Computed values

- CoAuK$_{2}$O$_{4}$ (No. 38): HISS net magnetization 0.25 μ_B/atom
- cubic magnesium peroxide, cadmium incorporated on the magnesium sublattice (CdMg), 1-in-16 replacement: r2SCAN unit-cell parameter a 4.866 angstrom, avg. dopant–NN distance (6 neighbors) 2.253 angstrom, volumetric strain based on volume per atom 2.013 %
- CuScGe (No. 189), indium incorporated on the germanium sublattice (InGe) (next to 6 Cu and 3 Sc), dopant: In, 16.7%: HSE06 density of states within about 0.4 eV of the Fermi energy 0.210 states/eV per atom
- Sn$_{5}$Ge$_{4}$Si$_{3}$ (No. 8), thallium incorporated on the tin sublattice (TlSn) (next to 1 Ge and 3 Sn), 1-in-15 replacement: PET-OMAD-S (machine-learned potential) ΔE$_{sub}$ 0.74 eV
- Ni$_{4}$TiZrTe$_{6}$ (No. 6): BEEF-vdW formation enthalpy -0.49 eV/atom
- Ga$_{3}$NiRh$_{2}$ (No. 123), (101) face, 11.3 Å thick film: r2SCAN surface formation energy 1.89 J m⁻²
- MoZrPdSe$_{6}$ (No. 8): optB88-vdW density of states within about 0.4 eV of the Fermi energy 0.305 states/eV per atom
- Pd$_{9}$ZrY$_{2}$ (No. 123), neutral interstitial hydrogen (H$_{i}$), 24-atom host supercell: r2SCAN+SOC density of states within about 0.4 eV of the Fermi energy 0.220 states/eV per atom
- PbSe2 (Pnnm), neutral Se-on-Pb antisite, 24-atom cell: r2SCAN0 calculated largest energy gap near the Fermi level 0.845 eV, calculated HOMO-LUMO energy gap ΔE$_{HL}$ 0.845 eV
- AlIn$_{2}$As$_{3}$ (No. 44), (010) face, 18.9 Å thick film: HSE06@PBE calculated minimum direct band gap 1.333 eV
- VTiMnS$_{4}$ (No. 8): PET-OMat-S (machine-learned potential) atomic volume 15.7 Å3/atom
- cesium sodium iron chloride (Cs$_{2}$NaFeCl$_{6}$) (No. 139), bromine incorporated on the chlorine sublattice (BrCl), 1-in-18 replacement: HSE06 ΔE$_{sub}$ 0.42 eV
- PdMnS$_{2}$ (No. 166): r2SCAN net magnetization 0.77 μ_B/atom
- cadmium telluride (CdTe) (No. 62), (110) face, 7.9 Å thick film: sX-LDA calculated VBM–CBM gap 1.80 eV; vs lab value: bulk CdTe (zincblende, F-43m): band gap 1.4 eV
- Zn$_{5}$Zr$_{4}$Ca (No. 123), (101) face, 6.6 Å thick film: GAM density of states within about 0.2 eV of the Fermi energy 1.292 states/eV per atom
- GaAl$_{3}$Pt$_{2}$Rh$_{4}$Ir$_{2}$Mn$_{4}$ (No. 42): r2SCAN (remark: doubtful: it includes the strain energy of another functional's geometry) formation enthalpy -0.81 eV/atom
- Sb$_{4}$SeTe$_{5}$ (No. 8), bromine incorporated on the tellurium sublattice (BrTe) (site 3 of 5), 1-in-15 replacement: PET-OMAD-S+D3(BJ) (machine-learned potential) ΔE$_{sub}$ -0.63 eV
- Al$_{3}$NiY (No. 62), (010) face, 8.0 Å thick film: r2SCAN vacuum work function 4.09 eV
- AlBa$_{2}$LiS$_{4}$ (No. 11), phosphorus incorporated on the sulfur sublattice (PS) (site 1 of 3), 1-in-16 replacement: r2SCAN ΔE$_{sub}$ 2.98 eV
- CoUGe (No. 62), (010) face, 6.5 Å thick film: PBEsol density of states within about 0.2 eV of the Fermi energy 1.673 states/eV per atom, spin polarization near the Fermi level 62.46 %, largest atomic spin magnetic moment 1.035 μB
- La2YRhPd2Sn3 (Amm2), (010) surface, 19.6 Å film: HSE06 calculated VBM–CBM gap 0.00 eV
- ZnHgS$_{2}$ (No. 160), neutral zinc-on-mercury antisite defect (ZnHg), 28-atom host supercell: r2SCANh calculated largest energy gap near the Fermi level 1.525 eV, calculated HOMO-LUMO energy gap ΔE$_{HL}$ 1.525 eV
- Y4O3 (Fmmm): r2SCAN mass density 5.843 g/cm^3, ⟨d$_{NN}$⟩ 2.387 angstrom, mean bond length at the O site for 6-fold coordination 2.418 angstrom
- NiTiHf$_{2}$ (No. 123): r2SCAN unit-cell parameter a 3.130 angstrom, cell length c 7.194 angstrom